Calculated properties

* hexagonal intermetallic YbMgSn (P-62m, No. 189): r²SCAN+SOC (remark: The undoped crystal's own electrons and holes change the coefficient by 10 μV/K or more up to 10²¹ per cm³ at 300 K, up to 10²¹ at 600 K and up to 10²¹ at 900 K, and the second set's often at heavier doping and lower temperature too. Those values, of which some even have their sign reversed, hang on the overlap, and on giving electrons and holes the same relaxation time. r2SCAN can close a real gap; The holes are so heavy that they may hop rather than move in bands, which the calculation assumes) undoped thermopower S at 300 K with relaxation time inversely proportional to the DOS -72 μV K⁻¹, undoped thermopower S at 600 K with relaxation time inversely proportional to the DOS -66 μV K⁻¹, undoped thermopower S at 900 K with relaxation time inversely proportional to the DOS -65 μV K⁻¹
* Zr2NiRuBi2 (I-42d): r²SCAN+SOC (remark: The undoped crystal's own electrons and holes change the coefficient by 10 μV/K or more up to 10¹⁸ per cm³ at 600 K and up to 10¹⁹ at 900 K, and the second set's often at heavier doping and lower temperature too. Those values, of which some even have their sign reversed, hang on the gap, and on giving electrons and holes the same relaxation time. HSE06 gives these bands a gap of 0.67 eV) undoped thermopower S at 300 K with relaxation time inversely proportional to the DOS 382 μV K⁻¹, undoped thermopower S at 600 K with relaxation time inversely proportional to the DOS 41 μV K⁻¹, undoped thermopower S at 900 K with relaxation time inversely proportional to the DOS -98 μV K⁻¹
* SnRhNb half-Heusler: r²SCAN+SOC (remark: The undoped crystal's own electrons and holes change the coefficient by 10 μV/K or more up to 10¹⁹ per cm³ at 900 K, and the second set's often at heavier doping and lower temperature too. Those values hang on the gap, and on giving electrons and holes the same relaxation time. HSE06 gives these bands a gap of 1.28 eV) undoped thermopower S at 600 K with relaxation time inversely proportional to the DOS -642 μV K⁻¹, undoped thermopower S at 900 K with relaxation time inversely proportional to the DOS -460 μV K⁻¹
* CaCdSn (P-62m): HSE06+SOC undoped thermopower S at 300 K with relaxation time inversely proportional to the DOS 51 μV K⁻¹, undoped thermopower S at 600 K with relaxation time inversely proportional to the DOS 30 μV K⁻¹, undoped thermopower S at 900 K with relaxation time inversely proportional to the DOS 15 μV K⁻¹
* Ba3Cd2Sb4 (C2/m): HSE06+SOC undoped thermopower S at 300 K with relaxation time inversely proportional to the DOS -32 μV K⁻¹, undoped thermopower S at 600 K with relaxation time inversely proportional to the DOS -44 μV K⁻¹, undoped thermopower S at 900 K with relaxation time inversely proportional to the DOS -59 μV K⁻¹
* monoclinic NbTlOBr4 (C2, No. 5): r²SCAN+SOC undoped thermopower S at 600 K with relaxation time inversely proportional to the DOS 670 μV K⁻¹, undoped thermopower S at 900 K with relaxation time inversely proportional to the DOS 399 μV K⁻¹
* cubic potassium lead oxide K2Pb2O3 (I213, No. 199): HSE06+SOC undoped thermopower S at 900 K with relaxation time inversely proportional to the DOS 623 μV K⁻¹
* Ba5As2OS (Cmc21): r²SCAN+SOC (remark: The undoped crystal's own electrons and holes change the coefficient by 10 μV/K or more up to 10¹⁸ per cm³ at 900 K, and the second set's often at heavier doping and lower temperature too. Those values hang on the gap, and on giving electrons and holes the same relaxation time. r2SCAN usually makes a gap too narrow. HSE06 gives these bands a gap of 1.12 eV) undoped thermopower S at 600 K with relaxation time inversely proportional to the DOS -119 μV K⁻¹, undoped thermopower S at 900 K with relaxation time inversely proportional to the DOS -159 μV K⁻¹
* triclinic copper zinc indium sulfide CuZn3InS5 (P1, No. 1): r²SCAN+SOC (remark: The undoped crystal's own electrons and holes change the coefficient by 10 μV/K or more up to 10¹⁸ per cm³ at 900 K, and the second set's often at heavier doping and lower temperature too. Those values hang on the gap, and on giving electrons and holes the same relaxation time. r2SCAN usually makes a gap too narrow. HSE06 gives these bands a gap of 2.18 eV) undoped thermopower S at 900 K with relaxation time inversely proportional to the DOS -694 μV K⁻¹
* Cu2ZnSiSe4 (I-4): r²SCAN+SOC (remark: The undoped crystal's own electrons and holes change the coefficient by 10 μV/K or more up to 10¹⁸ per cm³ at 900 K, and the second set's often at heavier doping and lower temperature too. Those values hang on the gap, and on giving electrons and holes the same relaxation time. r2SCAN usually makes a gap too narrow. HSE06 gives these bands a gap of 1.87 eV) undoped thermopower S at 600 K with relaxation time inversely proportional to the DOS -898 μV K⁻¹, undoped thermopower S at 900 K with relaxation time inversely proportional to the DOS -578 μV K⁻¹
* BaSrAs2 (P-62m): HSE06+SOC undoped thermopower S at 600 K with relaxation time inversely proportional to the DOS -379 μV K⁻¹, undoped thermopower S at 900 K with relaxation time inversely proportional to the DOS -274 μV K⁻¹
* Zr2TlC (P63/mmc): HSE06+SOC undoped thermopower S at 300 K with relaxation time inversely proportional to the DOS -17 μV K⁻¹, undoped thermopower S at 600 K with relaxation time inversely proportional to the DOS -22 μV K⁻¹, undoped thermopower S at 900 K with relaxation time inversely proportional to the DOS -22 μV K⁻¹